Formula  Space group  System  Method  Remark  Surface energy [J/m²]
CeGeIr(100) surface  Pnma, #62  -  r²SCAN  -  1.3
Ag<sub>2</sub>InTe<sub>3</sub>(010) surface  Cc, #9  -  r2SCAN+rVV10  -  0.4
CuRhTe<sub>4</sub>(100) surface  P2<sub>1</sub>/c, #14  -  r²SCAN  -  0.3
ordered LiIn<sub>0.5</sub>Al<sub>0.5</sub>Te<sub>2</sub>(30-2) surface  C2, #5  -  r2SCAN+rVV10  -  0.5
ScPd2In2  P-3m1  (0001) surface  r²SCAN  -  1.1
ordered Hg<sub>0.25</sub>Zn<sub>0.75</sub>Se(100) surface  Pmn2<sub>1</sub>, #31  -  r²SCAN  -  0.3
As<sub>2</sub>BaO<sub>8</sub>Zr(11-2) surface  C2/m, #12  -  r2SCAN+rVV10  -  0.8
Ge<sub>2</sub>K<sub>2</sub>O<sub>6</sub>Zn(111) surface  C222<sub>1</sub>, #20  -  r²SCAN  -  0.8
Y4Te2Se  R-3m  (02-27) surface  r²SCAN  -  1.0
delta′-NNb(10-11) surface  P6<sub>3</sub>/mmc, #194  -  r²SCAN  -  2.4
Ag<sub>2</sub>BaS<sub>4</sub>Si(011) surface  I222, #23  -  r2SCAN+rVV10  -  0.6
CS<sub>14</sub>(01-12) surface  R-3m, #166  -  r2SCAN+rVV10  -  0.1
AgO<sub>32</sub>Zr<sub>15</sub>(1-11) surface  P1, #1  -  r²SCAN  may be polar  1.2
BeCd<sub>4</sub>Te<sub>5</sub>(310) surface  I-4, #82  -  r2SCAN+rVV10  -  0.5
HfLaPt(001) surface  P4/nmm, #129  -  r²SCAN  -  0.9
IrMo<sub>3</sub>Ta<sub>4</sub>(010) surface  Pmmm, #47  -  r²SCAN  -  2.9
AgInS<sub>4</sub>Zn<sub>2</sub>(110) surface  I-42m, #121  -  r²SCAN  -  0.5
B<sub>12</sub>Mg(311) surface  Fm-3m, #225  -  r²SCAN  perhaps lowered by a distortion  2.6
Bi<sub>2</sub>O<sub>5</sub>Ti(310) surface  Cmc2<sub>1</sub>, #36  -  r2SCAN+rVV10  -  0.8
AlSbTi<sub>6</sub>(201) surface  Pm-3, #200  -  r²SCAN  -  1.7
Ca<sub>2</sub>GaGe<sub>3</sub>Pt<sub>4</sub>(102) surface  P-4m2, #115  -  r²SCAN  -  1.0
L21 AlCo<sub>2</sub>Fe(110) surface  -  -  RPBE  -  2.1
Al<sub>3</sub>CN<sub>3</sub>Si(013) surface  Pm, #6  -  r²SCAN  -  2.5
In<sub>2</sub>Sc(110) surface  Cmmm, #65  -  r²SCAN  -  1.1
STi<sub>3</sub>(021) surface  Cmcm, #63  -  r²SCAN  -  1.9
HfRh3B  Pm-3m  (310) surface  GGA-PBEsol  -  2.5
Ag<sub>2</sub>GeIn<sub>2</sub>Se<sub>6</sub>(010) surface  Cc, #9  -  r2SCAN+rVV10  -  0.5
AlCoO<sub>3</sub>(001) surface  P2<sub>1</sub>/m, #11  spin-paired calculation  r2SCAN+U+rVV10  -  0.6
ReTiW<sub>2</sub>(011) surface  Immm, #71  -  r²SCAN  -  3.6
AsMo<sub>15</sub>O<sub>48</sub>Y<sub>16</sub>(10-1) surface  P-1, #2  -  r2SCAN+U  -  1.5
Ni<sub>5</sub>SiZn<sub>2</sub>(116) surface  I4/mmm, #139  spin-paired calculation  r²SCAN  -  1.9
Au<sub>3</sub>Ca<sub>3</sub>In(011) surface  Cmcm, #63  -  r²SCAN  -  0.8